crystal	symmetry	theory	result
Rb₃Bi₃SnS₈	R3̄m, No. 166	r2SCAN+rVV10	electric field gradient V_zz at Rb -6.79 ×10²¹ V/m²; η_Q(Rb) 0.19; absolute value of the nuclear quadrupole coupling constant of rubidium 21.9 MHz; highest pure quadrupole resonance frequency of rubidium 11.0 MHz; electric field gradient V_zz at Bi 3.67 ×10²¹ V/m²; η_Q(Bi) 0.91
Tl3NbS4	I-43m	r2SCAN+rVV10	electric field gradient V_zz at Tl -13.9 ×10²¹ V/m²; η_Q(Tl) 0.00; electric field gradient V_zz at Nb 0.00 ×10²¹ V/m²; electric field gradient V_zz at S -2.32 ×10²¹ V/m²; η_Q(S) 0.00; absolute value of the nuclear quadrupole coupling constant of sulfur 3.90 MHz